{"formula": "TiWCN", "sg": "Amm2, no. 38", "xc": "PBEsol", "DOS near E_F (about ±0.2 eV) [states/eV per atom]": 0.575, "spin polarization near E_F [%]": 17.50, "Hill-averaged shear modulus G_H [GPa]": 209.5, "modulus of elasticity (Hill average) [GPa]": 516.6, "highest spin magnetic moment among all atomic sites [Bohr magnetons]": 0.132, "Poisson's ratio (Hill)": 0.233}
{"formula": "HfRuNiAl", "sg": "F-43m, no. 216", "xc": "vdW-DF3-opt2", "DOS near E_F (about ±0.2 eV) [states/eV per atom]": 0.643, "Fermi velocity averaged over the Fermi surface [10⁵ m/s]": 4.084}
{"formula": "HfIr2Cu", "sg": "I4/mmm, no. 139", "xc": "r2SCAN", "DOS near E_F (about ±0.2 eV) [states/eV per atom]": 0.714, "Fermi velocity averaged over the Fermi surface [10⁵ m/s]": 4.086, "orientationally averaged unscreened plasma frequency [eV]": 5.122, "Drude plasma frequency for light polarized in the basal plane [eV]": 5.409, "free-carrier plasma energy in the c direction [eV]": 4.495, "ρ_0λ averaged over transport directions [10⁻¹⁶ Ω m²]": 9.723}
{"formula": "Co2NiAl", "sg": "P4/mmm, no. 123", "xc": "HSE06", "DOS near E_F (about ±0.2 eV) [states/eV per atom]": 0.267, "spin polarization near E_F [%]": 2.38, "highest spin magnetic moment among all atomic sites [Bohr magnetons]": 1.990}
{"formula": "CoIr7", "sg": "Fm-3m, no. 225", "xc": "r²SCAN+SOC", "DOS near E_F (about ±0.2 eV) [states/eV per atom]": 0.832, "highest spin magnetic moment among all atomic sites [Bohr magnetons]": 2.221, "largest single-atom μ_orb (magnitude) [Bohr magnetons]": 0.069}
{"formula": "TiSnTaSe6", "sg": "P3m1, no. 156", "case": "biaxial ε_∥ = -2%, (10-10) plane", "xc": "BEEF-vdW", "DOS near E_F (about ±0.2 eV) [states/eV per atom]": 0.364, "strain-induced change in total energy [meV per atom]": 3.724, "average in-plane normal stress (+ tensile, − compressive) [GPa]": -1.155}
{"formula": "LaFeCoP2", "sg": "I-4m2, no. 119", "xc": "HSE12s", "DOS near E_F (about ±0.2 eV) [states/eV per atom]": 0.267}
{"formula": "MoRu", "sg": "Pmma, no. 51", "xc": "r2SCAN", "DOS near E_F (about ±0.2 eV) [states/eV per atom]": 1.164}